Computed values

According to HSE, monoclinic TbO2H (remark: 4f levels left out) has a calculated smallest valence-to-conduction band separation at the same k-point of 5.69 eV. According to r2SCAN+rVV10, InYFr2Cl6 [Fm-3m, No. 225] has a conduction-band effective mass of 1.00 m0. According to HSE, CaRb2CsBr5 [Immm, No. 71] has a calculated smallest valence-to-conduction band separation at the same k-point of 5.18 eV and a calculated fundamental gap including spin–orbit effects of 5.11 eV. According to r2SCAN shifted to the HSE06 gap, Rb2(H6TeO6)(SO4) [P21/c] has a RI at 589 nm (close to the ab-plane normal) of 1.57, a RI at 589 nm (vibration direction 7° from a) of 1.58 and a n (E ∥ b, λ = 589 nm) of 1.58. At the r²SCAN level, ruthenium-99 Mössbauer spectra of SrRuB2O6 [R-3, No. 148] shows a δ_IS (Ru, rel. to Ru metal) of -0.30 mm/s, a Mössbauer quadrupole coupling of ruthenium of 1.45 mm/s, an electric field gradient V_zz at Ru of 18.8 ×10²¹ V/m² and a η_Q(Ru) of 0.26. According to r2SCAN+rVV10, Y2CaTe2Se2 [P2/m, No. 10] has a K/μ of 1.51, a v_l of 4.03 km/s, a v_t of 2.39 km/s, a mean sound speed of 2.65 km/s, a Debye characteristic temperature of 251 K and a minimum lattice contribution to the thermal conductivity of 0.49 W m-1 K-1. According to r2SCAN+U shifted to the HSE06 gap, TaCrO4 [I4_1md, No. 109] has a zero-frequency electronic refractive index of 2.20, a clamped-ion dielectric permittivity ε(∞) of 4.82, a refractive index at a wavelength of 589 nm of 2.26, a double refraction at long wavelengths of 0.106, a birefringence (λ = 589 nm) of 0.111 and a reciprocal dispersive power of 28. According to r²SCAN, MgSc3C [P6_3/mmc, No. 194] has an imaginary part of the interband dielectric function at 3 eV of 9.8 and an imaginary part of the interband dielectric function at 5 eV of 6.7. At the r2SCAN+U level, CuSeO3 [Pbca, No. 61] shows an average QTAIM charge of Cu of 1.27 e, an average QTAIM charge of Se of 2.10 e and an average QTAIM charge of O of -1.12 e. At the r²SCAN level, Ti4CP2N [P-3m1] shows a N 2p orbital occupancy per atom of 4.2 and a band center ε_2p − E_F of occupied N states of -5.13 eV. At the r²SCAN level, RbSrNbO4 [P21/m] shows a conduction-band effective mass of 0.63 m0. According to r2SCAN+rVV10, LiAt [P6_3mc, No. 186] has a ΔE_hull of 10 meV per atom, a volumetric mass density of 5.09 g/cm³ and a ΔE_f with SOC of -1.015 eV per atom.